{"compound": "monoclinic WLa3O7", "space_group": "P2_1/m, monoclinic", "method": "HSE06", "theoretical minimum direct band gap [eV]": 1.55}
{"compound": "rhombohedral C12H30IKN6O6", "space_group": "R-3, rhombohedral", "method": "HSE06", "theoretical minimum direct band gap [eV]": 4.91, "theoretical Eg (with SOC) [eV]": 4.63, "theoretical minimum direct band gap with spin-orbit coupling [eV]": 4.65}